First-principles data

Q: What does r²SCAN+U give for TlMgUCl₆ (P3̄1c)?
A: The mean Bader basin volume (Tl) is 34.4 Å³, the mean Bader basin volume (Mg) is 5.6 Å³, the mean Bader basin volume (U) is 22.2 Å³ and the mean Bader basin volume (Cl) is 35.0 Å³.

Q: What does r²SCAN+rVV10 give for NH₄TiOF₃ (Pma2)?
A: The volume is 8.8 Å³ per atom.